DFT results

HfZrTa2Si2, slab cut parallel to the (100) plane, with a thickness of about 8 Å; hybrid DFT (HSE06); electron work function 4.19 eV
HfTiV2O8, slab cut parallel to the (100) plane, approximately 10 Å thick, indexed in the unit cell of the ordered structure; DFT (PBEsol); electron work function 5.95 eV
SrMg2Ag4 (1 0 0) (I4/mmm, No. 139), 7.2 Å thick film; hybrid DFT (HSE06); electron work function 3.81 eV
Sc4PdZnGa2, (11-20) film, about 9 Å thick ({110} on the underlying cubic axes); DFT (r2SCAN); electron work function 3.67 eV
SrIrCoB2 (I-4m2), (100) surface, 7.5 Å film; DFT (r2SCAN); electron work function 4.00 eV
Hf3Zr2S9Te, Sb replacing S (site 3 of 9) in a sheet, substituted fraction x = 1/18; DFT (r2SCAN); electron work function 5.70 eV
FeCo6Ni2, slab cut parallel to the (001) plane, about 10 Å thick, orientation given in the ordered crystal's axes, with manganese in place of the outermost cobalt; DFT (PBEsol); electron work function 4.48 eV
Sc3RuAg2, slab cut parallel to the (110) plane, about 9 Å thick, orientation given in the ordered crystal's axes, with cadmium in place of the outermost silver; HSE12; electron work function 3.97 eV